Simulation summary

According to DFT-PBEsol, Ba<sub>4</sub>S<sub>3</sub>O in Pm-3m has a bulk modulus B<sub>0</sub> of 50 GPa.